BEEF-vdW gives MoNi2Pt(100) [I-4m2, #119] (3.6 Å thick film) a work function φ of 5.3 eV.
r2SCAN+SOC gives SbSc2(101) [P4/nmm, #129] (11.0 Å thick film) an average DOS within approximately ±0.2 eV of the Fermi level of 1.267 states/eV per atom.